{"compound": "methylated a-SiO2 representing SiOCH, with surface densities of 2.8 nm⁻² for Si-CH3 and 1.4 nm⁻² for OH", "system": "bis(ethylcyclopentadienyl)ruthenium adsorbed on a full inhibitor layer of (dimethylamino)dimethyl(3,3,3-trifluoropropyl)silane (bound by SiMe2(C2H4CF3)(NMe2) + H* → SiC5H10F3* + C2H7N; 0.7 per nm²), cell footprint 1.45 nm², gas pressure set to 10 Pa", "method": "transition-state theory on rev-vdW-DF2//r2SCAN+rVV10", "remark": "not checked against measurements; one patch of a glass that a learned potential made; the slab may have a lower form; with estimated vibrations", "log10 θ_eq of the intact molecule at 250 °C, neglecting reactions": -8.7}
{"compound": "TiN(111), with a full layer of O in the places of the next N, and H on one O in three", "system": "MoOF4 adsorbed, 0.93 nm² cell, gas at 10 Pa", "method": "transition-state theory on rev-vdW-DF2//r2SCAN+rVV10", "remark": "not checked against measurements; crowded by its periodic images; the adsorbed molecule is an ion", "log10 θ_eq of the intact molecule at 250 °C, neglecting reactions": -0.4}
{"compound": "bare W(110)", "system": "(cyclopentadienyl)trimethoxohafnium adsorbed on a full inhibitor layer of (dimethylamino)trimethylsilane (bound by SiMe3(NMe2) → SiC5H14N* + ½ H2; 2.0 per nm²), less one molecule per cell,, 1.48 nm² cell, gas at 10 Pa", "method": "transition-state theory on r2SCAN+rVV10", "remark": "not checked against measurements; with estimated vibrations", "log10 θ_eq of the intact molecule at 250 °C, neglecting reactions": 0.0}
{"compound": "bare Mo(110)", "system": "MoO2Cl2 adsorbed on a full inhibitor layer of methoxytrimethylsilane (bound by SiMe3(OMe) → SiC4H11O* + ½ H2; 2.6 per nm²), 1.54 nm² cell, gas at 10 Pa", "method": "transition-state theory on rev-vdW-DF2//r2SCAN+rVV10", "remark": "not checked against measurements; with estimated vibrations", "log10 θ_eq of the intact molecule at 400 °C, neglecting reactions": 0.0}